DFT results

Ta3Se5S, sheet
functional: revPBE
remark: doubtful: it includes the strain energy of another functional's geometry
ΔE_mix vs. isostructural 2D TaS₂ and 2D TaSe₂: -1.500 meV per atom

Ta2SeS3, sheet
functional: PET-OMat-S (machine-learned potential)
remark: doubtful: the cell and its end members may not have kept one structure
ΔE_mix vs. isostructural 2D TaS₂ and 2D TaSe₂: -3.388 meV per atom

Ta₃Se₄S₂, 2D form
functional: PBEsol
remark: doubtful: the cell and its end members may not have kept one structure
ΔE_mix vs. isostructural 2D TaS₂ and 2D TaSe₂: -1.213 meV per atom